| Formula | System | Theory | Remark | Result |
|---|---|---|---|---|
| hydroxylated (-111) surface of monoclinic HfO2 with 2.3 terminal and 2.3 bridging OH groups per nm² | O atom (in C5O5W; bonded to C; O-C 1.15 Å) of the adsorbed product of the step W(CO)6 → W(CO)5* + CO, coverage = 0.76/nm2 | r2SCAN on r2SCAN+rVV10 geometries | the product may have lower forms | Bader charge on O in the ground state -1.15 e; final-state partial charge on O from Bader analysis, including the charge of the core hole -0.68 e; Bader electron gain ΔN of the adsorbate in response to core ionization (overestimates the transferred charge) 0.15 |
| aluminum nitride (AlN) | C–Hf complex (CN–HfAl), charge +1, spin 1/2, about C3v symmetry, nucleus: Hf with 3 N at 2.02 to 2.03 Å and 1 C at 2.09 Å, part of the defect, 2.09 Å from the atom with the most spin | DD-PBE0 on HSE06 geometries | the isotropic part lacks core polarization | Hf-177 isotropic HFCC 366 MHz; axial part (A∥ − A_iso)/2 of the ¹⁷⁷Hf hyperfine tensor 23.0 MHz |